Simulation summary

ωB97X-D3(BJ) run on gas-phase reaction of Ir(Me-amd)(CO) with SiH₂Cl₂ by oxidative addition to form Ir(Me-amd)(SiH₂Cl)Cl(CO), Me-amd: N,N'-dimethylacetamidinate finished: ΔS of reaction at 1 bar and 298 K = -185.4 J/(mol K), ΔZPVE from reactants to products = 4.2 kJ/mol